Calculations on one CO molecule in reduced-density amorphous SiO₂ (single-cell bottleneck in a ring containing 8 silicon and 8 oxygen atoms, center-to-nearest-atom distance 2.4 Å in the pristine glass, closest approach 2.61 Å between C and O) with rev-vdW-DF2 on r²SCAN+rVV10 geometries (remark: not checked against measurements; the glass is a bond-switching model) yield a gas permeation barrier, taken as the maximum insertion energy along the easiest path through the glass with respect to the free gas of 0.55 eV and an overall diffusion barrier along the optimal minimum-energy path (MEP) through the glass, referenced to the lowest-energy site of 0.78 eV.
Calculations on one triplet O2 molecule in OSG (SiCOH) with two methyl groups per three Si atoms (modeled as Si₂₇C₁₈O₄₅H₅₄) with PBE0-D3(BJ) on r²SCAN+rVV10 geometries (remark: not checked against measurements; the glass is a bond-switching model; the search can miss sites where the gas takes an electron or reacts; in some cells what the saddle joins is unconfirmed, or the top is approximate, as no saddle converged, or the gas only turns or shifts at the saddle) yield an activation energy for permeation, from the gas phase to the top of the easiest path through the glass (median of 5 cells) of 0.17 eV and a migration barrier from the lowest-energy site to the highest saddle point on the most favorable path through the glass, median across 5 simulation cells of 0.34 eV.